{"compound": "amorphous ternary oxide containing indium and zinc in a mole ratio of 2 to 1", "system": "In atom (bonded to 6 O; 3.93 Å from the defect) at an O vacancy (charge +2; the missing O was bonded to 4 In; nearest metals In at 2.4 Å, In at 2.4 Å, In at 2.7 Å, In at 2.9 Å and Zn at 3.6 Å)", "method": "r2SCAN", "remark": "such values missed their lab check, which had only other elements; a learned potential made the glass", "¹¹⁵In quadrupolar coupling constant C_Q [MHz]": -350, "EFG tensor asymmetry": 0.29}